First-principles data

FrRbTeF6 [P3] by r²SCAN → minimum tellurium–fluorine bond distance d_min 1.97 Å, minimum rubidium–fluorine bond distance d_min 2.87 Å, minimum francium–fluorine bond distance d_min 3.10 Å
ScGaAl2 [P4/mmm] by r²SCAN → heat of formation -0.5 eV per atom
Cu7Ti10S20 [Cm] by r²SCAN → computed Eg 0.0 eV
Na2Cd(SO4)2·4H2O [P2_1/c] by r2SCAN shifted to the HSE06 gap → long-wavelength refractive index 1.53, optical dielectric constant 2.34, refractive index at 589 nm 1.54, zero-frequency electronic birefringence Δn(0) 0.010, birefringence at 589 nm 0.011, Vd 79
Pt5Cu4Ga [P4/mmm] by r²SCAN → minimum platinum–copper bond distance d_min 2.62 Å, minimum platinum–gallium bond distance d_min 2.63 Å
Ba3In2(AsO4)4 [P2_1/c] by r²SCAN → average volume per atom 15 Å^3/atom
Sm2Co17H3 [R-3m] by r²SCAN → heat of formation -0.1 eV per atom
SrMgAl [Imma] by r²SCAN → free-carrier plasma frequency 4.65 eV, rms electron group velocity at EF 6.14 ×10⁵ m/s, product of electrical resistivity ρ and carrier mean free path λ 14.8 ×10⁻¹⁶ Ω m², minimum plasma frequency 3.96 eV, maximum Drude plasma frequency 5.54 eV, resistivity–mean free path product along the best axis 11.3 ×10⁻¹⁶ Ω m²
Ir4PdAl5 [P4/mmm] by r²SCAN → mean Bader atomic volume of iridium 23.1 Å3, mean Bader atomic volume of palladium 20.9 Å3, mean Bader atomic volume of aluminum 4.6 Å3
C13H14N4O5 [P-1] by r2SCAN+rVV10 → average net Bader charge per C atom 0.28 e, average net Bader charge per H atom 0.12 e, average net Bader charge per O atom -0.67 e, average net Bader charge per N atom -0.52 e
Sr3Au2Ga3 [Cmcm] by r²SCAN → density of states at the Fermi level with spin-orbit coupling 0.72 per eV per atom
MnIn2Se2S2 [R3m] by r2SCAN+rVV10 → PDOS(EF) of manganese 3d orbitals per eV per atom of Mn 0.089, PDOS(EF) of indium 5s orbitals per eV per atom of In 0.003, PDOS(EF) of indium 5p orbitals per eV per atom of In 0.001, PDOS(EF) of selenium 4p orbitals per eV per atom of Se 0.002, PDOS(EF) of sulfur 3p orbitals per eV per atom of S 0.060
YMg2Rh [Cmcm] by r²SCAN → electric field gradient (EFG) Vzz at yttrium nuclei 7.39 ×10²¹ V/m², quadrupole asymmetry parameter for yttrium 0.61, electric field gradient (EFG) Vzz at magnesium nuclei -1.19 ×10²¹ V/m², quadrupole asymmetry parameter for magnesium 0.89, Mg quadrupolar coupling magnitude 5.72 MHz, highest ν_NQR(Mg) 1.54 MHz
Ba2Pt4Ge3As [P-4m2] by r²SCAN → real permittivity ε′ at 633 nm -6.7, imaginary permittivity ε″ at 633 nm 15
niobium digermanide (NbGe2) [Fddd] by r²SCAN → shear modulus G 98.5 GPa, E-modulus 242 GPa, Poisson's coefficient ν 0.23, D_calc 8.08 g/cc, K 141 GPa, Ranganathan–Ostoja-Starzewski anisotropy index 0.33; vs experimental value: NbGe2 (CrSi2 type, P6222): density = 8.295 g/cm³ (X-ray density)
N2H9InP2O8 [Fdd2] by r²SCAN → minimum nitrogen–hydrogen bond distance d_min 1.03 Å, minimum hydrogen–oxygen bond distance d_min 1.20 Å, minimum phosphorus–oxygen bond distance d_min 1.52 Å, minimum indium–oxygen bond distance d_min 2.11 Å